Calculated properties

tetragonal chromium hafnium fluoride (CrHfF<sub>6</sub>) [I4/mmm]; r2SCAN+U; hydrostatic pressure coefficient of the energy gap: -58.7 meV/GPa; computed dE_g/d ln V: 4.00 eV; computed volume deformation potential of the minimum direct band gap: 3.66 eV; normalized volume derivative of the magnetic moment, (V/M)(dM/dV): 0.05; K: 68.1 GPa